Calculated properties

Crystal & Space group & Case & Theory & Remark & Result & measured \\
\hline
chalcopyrite AgAlS$_2$ & I$\bar{4}$2d & neutral missing Al atom, supercell size: 40 atoms & TM & doubtful: the moment doesn't fit the electron count, so bands are partly filled on this k-mesh & total magnetic moment per cell 0.690 μB; largest single-site spin moment (m$_{max}$) 0.053 μB & - \\
Sc$_5$ZrIn$_4$(101) surface & P4/mmm & slab thickness = 9.7 Å & r2SCAN+SOC & - & electron work function 3.52 eV & - \\
Cs$_2$NaFeBr$_6$ & I4/mmm & - & r2SCAN+rVV10 & not the ground state & computed widest DOS gap near the Fermi level E$_F$ 1.174 eV; computed occupied-unoccupied gap 1.174 eV & - \\
Mg$_4$Ag$_3$(100) surface & I4/mmm & slab thickness = 6.6 Å & HISS & - & computed energy gap 0.00 eV & - \\
ordered Mg$_{0.25}$Hg$_{0.25}$Zn$_{0.5}$Te$_{0.25}$Se$_{0.75}$ & P1 & - & HSE06 hybrid DFT & - & Θ$_D$ (elastic) 215.9 K & - \\
NiAl2O4 & I41/amd & Au substituting for Al, 1 in 8 & DFT (PBEsol) & - & density of states N(E) averaged over approximately E$_F$ ± 0.4 eV 0.374 states/eV per atom; spin polarisation in the vicinity of the Fermi level -87.14 %; total magnetic moment per cell 8 μB; largest single-site spin moment (m$_{max}$) 1.584 μB & - \\
Sr$_2$Si$_2$S$_5$O & I4/mmm & - & SevenNet-l3i5 (machine-learned potential) & - & modulus of rigidity (Hill average) 38.26 GPa; VRH-averaged elastic modulus E 98.41 GPa; highest zone-center phonon frequency of the computed cell 634.0 cm⁻¹; isotropic Poisson ratio (VRH) 0.286; speed of sound (longitudinal, polycrystalline) 5.954 km s⁻¹; S-wave velocity of the polycrystalline material 3.260 km s⁻¹ & - \\
chalcopyrite LiAlTe$_2$ & - & Al-site Co, 1 of 10 replaced & vdW-DF-cx & doubtful: the moment doesn't fit the electron count, so bands are partly filled on this k-mesh & total magnetic moment per cell 3.844 μB; largest single-site spin moment (m$_{max}$) 2.270 μB & - \\
ilmenite-type CoMnO$_3$ & - & neutral missing Mn atom, supercell size: 40 atoms & Hartree-Fock & - & total magnetic moment per cell 7 μB; largest single-site spin moment (m$_{max}$) 3.924 μB & - \\
ordered Fe$_5$Ga$_{0.5}$Al$_{2.5}$ & C2 & neutral missing Fe atom (11-fold site), supercell size: 32 atoms & BEEF-vdW & doubtful: the cells may differ in a second way, such as a distortion that only some of them made, so their differences needn't come from the stated change & density of states N(E) averaged over approximately E$_F$ ± 0.4 eV 0.704 states/eV per atom; spin polarisation in the vicinity of the Fermi level -43.07 %; total magnetic moment per cell 41.35 μB; largest single-site spin moment (m$_{max}$) 2.407 μB & - \\
zincblende MgSe & - & Se-site Ge, 1 of 27 replaced & DD-r2SCANH & doubtful & computed widest DOS gap near the Fermi level E$_F$ 1.721 eV; computed occupied-unoccupied gap 1.721 eV & undoped MgSe (zinc blende, F-43m): band gap = 4.05 eV (300 K) \\
Y$_5$PdAl$_4$ & P4/mmm & - & DFT (PBEsol) & without LO-TO splitting & maximum zone-center phonon frequency (no LO-TO splitting) 239 cm⁻¹ & - \\
Pd$_3$Te & - & thin (110)-oriented layer, ~14 Å thick, outermost Pd replaced by Pt & MS-B86bl & doubtful: the cells may differ in a second way, such as a distortion that only some of them made, so their differences needn't come from the stated change & density of states N(E) averaged over approximately E$_F$ ± 0.2 eV 0.582 states/eV per atom & - \\
CuAu-ordered CuInS2 & P-4m2 & P substituting for In, 1 in 8 & r2SCAN meta-GGA & - & substitutional energy 3.19 eV & - \\
Hf$_3$Pd$_2$In$_3$ & P$\bar{6}$2m & - & AM05 & - & density of states N(E) averaged over approximately E$_F$ ± 0.2 eV 0.683 states/eV per atom & - \\
Hf$_6$CoSe$_2$ & P31m & Se-site Br, 1 of 6 replaced & DFT (PBEsol) & - & substitutional energy 2.10 eV & - \\
TaRhAl$_2$ & P4/mmm & - & HSEsol & doubtful & ⟨v$_F$⟩ 6.307 10⁵ m/s & - \\
Zr$_2$MnPt$_9$ & P4/mmm & neutral antisite Zr on the Pt sublattice (site 1 of 4), supercell size: 24 atoms & r2SCAN meta-GGA & - & density of states N(E) averaged over approximately E$_F$ ± 0.4 eV 0.332 states/eV per atom; spin polarisation in the vicinity of the Fermi level -8.13 %; total magnetic moment per cell 9.313 μB; largest single-site spin moment (m$_{max}$) 4.220 μB & - \\
PbSnTe$_2$ & R3m & - & r2SCAN meta-GGA & - & E$_f$ -0.34 eV/atom & - \\
Hf$_5$TaC$_4$N$_2$ & P$\bar{3}$m1 & Hf-site Na (site 3 of 3), 1 of 15 replaced & PET-OMAD-S (machine-learned potential) & - & substitutional energy 4.25 eV & - \\
CoPd & - & thin (0001)-oriented layer, film thickness ~8 Å, {111}-oriented with respect to the parent cubic axes, Ru in place of the outermost Pd & HSE06 hybrid DFT & - & density of states N(E) averaged over approximately E$_F$ ± 0.2 eV 0.571 states/eV per atom; spin polarisation in the vicinity of the Fermi level -46.26 %; largest single-site spin moment (m$_{max}$) 2.194 μB & - \\
Ta$_2$AlC MAX phase & P6$_3$/mmc & Ta-site Ir, 1 of 16 replaced & HSE06 hybrid DFT & - & substitutional energy 2.21 eV & - \\
Cs$_2$AuH$_5$(100) surface & I4mm & slab thickness = 9.3 Å & r2SCAN meta-GGA & - & IP 3.20 eV & - \\
Sr$_2$Ag$_4$GaSn$_3$ & C222 & - & BEEF-vdW & - & density of states N(E) averaged over approximately E$_F$ ± 0.4 eV 0.510 states/eV per atom & - \\
Pd$_6$Cu$_6$InSn$_2$ & C2/m & - & SOGGA & - & density of states N(E) averaged over approximately E$_F$ ± 0.4 eV 0.409 states/eV per atom & - \\
CsNaHgTe$_2$(100) surface & I$\bar{4}$m2 & slab thickness = 9.5 Å & HISS+SOC & - & computed energy gap 1.58 eV & - \\
VFe$_2$S$_4$ & Cm & - & PBEsol+SOC & doubtful: it includes the strain energy of another functional's geometry & ΔH$_{mix}$ relative to V$_3$S$_4$ (C2/m) and Fe$_3$S$_4$ (C2/m) -46.22 meV/atom & - \\
MgIn$_2$Ga$_9$ & P4/mmm & neutral antisite In on the Ga sublattice (site 1 of 4), 24-atom supercell, referenced to the pure elements & r2SCAN meta-GGA & doubtful: it relaxed to a cell whose proportions differ from the given one's by over 8% & defect formation enthalpy ΔH$_f$ 0.32 eV & - \\
PtAl$_8$ & I4/mmm & Pt-site Ni, 1 of 8 replaced & r2SCAN meta-GGA & - & substitutional energy 1.21 eV & - \\
ordered In$_{0.2}$Ga$_{0.8}$P & R3m & - & DFT (PBEsol) & without LO-TO splitting & maximum zone-center phonon frequency (no LO-TO splitting) 381 cm⁻¹ & - \\
V5GaAl2 & - & (100) film, about 9 Å thick ({110} on the underlying tetragonal axes), with In for the outermost Al & DFT (PBEsol) & - & density of states N(E) averaged over approximately E$_F$ ± 0.2 eV 0.890 states/eV per atom & - \\
KPtF6 & R-3m & - & r2SCAN meta-GGA & - & cell parameter a 7.481 Å; cell parameter along the c axis 7.256 Å; D$_{calc}$ 4.932 g/cm3; average nearest-neighbor distance ⟨d$_{NN}$⟩ 2.018 Å; mean interatomic distance between potassium and its 12 nearest neighbouring atoms 2.857 Å & - \\